Calculated properties

Q: What does DFT (r2SCAN) give for Co$_{3}$Th$_{7}$ [#186]?
A: The Im ε$_{inter}$ at ħω = 0.5 eV is 176, the Im ε$_{inter}$ at ħω = 0.75 eV is 112, the Im ε$_{inter}$ at ħω = 1 eV is 77, the Im ε$_{inter}$ at ħω = 1.25 eV is 58, the Im ε$_{inter}$ at ħω = 1.5 eV is 46 and the Im ε$_{inter}$ at ħω = 2 eV is 28.

Q: What does DFT (r2SCAN) give for Ba$_{2}$In$_{3}$MgPd$_{4}$ [#115]?
A: The Im ε$_{inter}$ at ħω = 0.5 eV is 55, the Im ε$_{inter}$ at ħω = 0.75 eV is 37, the Im ε$_{inter}$ at ħω = 1 eV is 33, the Im ε$_{inter}$ at ħω = 1.25 eV is 27, the Im ε$_{inter}$ at ħω = 1.5 eV is 20 and the Im ε$_{inter}$ at ħω = 2 eV is 11.

Q: What does DFT (r2SCAN) give for AgAu$_{4}$Mg$_{5}$ [#123]?
A: The Im ε$_{inter}$ at ħω = 3 eV is 2.6 and the Im ε$_{inter}$ at ħω = 5 eV is 2.9.

Task: estimate the DFT (r2SCAN) result for Y2RhPt [Fm-3m].
Answer: Im ε$_{inter}$ at ħω = 0.5 eV 15, Im ε$_{inter}$ at ħω = 0.75 eV 29, Im ε$_{inter}$ at ħω = 1 eV 22, Im ε$_{inter}$ at ħω = 1.25 eV 17, Im ε$_{inter}$ at ħω = 1.5 eV 13 and Im ε$_{inter}$ at ħω = 2 eV 7.6

Task: estimate the DFT (r2SCAN) result for CaGe$_{4}$Rh$_{4}$Y [#123].
Answer: Im ε$_{inter}$ at ħω = 3 eV 11 and Im ε$_{inter}$ at ħω = 5 eV 7.0

Q: What does r²SCAN+U give for Am$_{2}$O$_{6}$Pu [#164]?
A: The Im ε$_{inter}$ at ħω = 3 eV is 1.4 and the Im ε$_{inter}$ at ħω = 5 eV is 4.1.

Task: estimate the DFT (r2SCAN) result for Ir$_{5}$Mo [#189].
Answer: Im ε$_{inter}$ at ħω = 0.5 eV 104, Im ε$_{inter}$ at ħω = 0.75 eV 76, Im ε$_{inter}$ at ħω = 1 eV 76, Im ε$_{inter}$ at ħω = 1.25 eV 56, Im ε$_{inter}$ at ħω = 1.5 eV 69 and Im ε$_{inter}$ at ħω = 2 eV 43

Task: estimate the DFT (r2SCAN) result for CuNTi$_{2}$ [#63].
Answer: Im ε$_{inter}$ at ħω = 3 eV 13 and Im ε$_{inter}$ at ħω = 5 eV 8.5

Task: estimate the DFT (r2SCAN) result for BLuPt$_{2}$ [#180].
Answer: Im ε$_{inter}$ at ħω = 3 eV 13 and Im ε$_{inter}$ at ħω = 5 eV 10

Q: What does DFT (r2SCAN) give for GaN$_{2}$SZr$_{4}$ [#187]?
A: The Im ε$_{inter}$ at ħω = 3 eV is 12 and the Im ε$_{inter}$ at ħω = 5 eV is 6.7.

Q: What does DFT (r2SCAN) give for CaAu5In2 [Immm]?
A: The Im ε$_{inter}$ at ħω = 0.5 eV is 111, the Im ε$_{inter}$ at ħω = 0.75 eV is 72, the Im ε$_{inter}$ at ħω = 1 eV is 44, the Im ε$_{inter}$ at ħω = 1.25 eV is 28, the Im ε$_{inter}$ at ħω = 1.5 eV is 23 and the Im ε$_{inter}$ at ħω = 2 eV is 14.

Task: estimate the DFT (r2SCAN) result for Hf$_{4}$S$_{8}$Sc [#166].
Answer: Im ε$_{inter}$ at ħω = 3 eV 10 and Im ε$_{inter}$ at ħω = 5 eV 5.3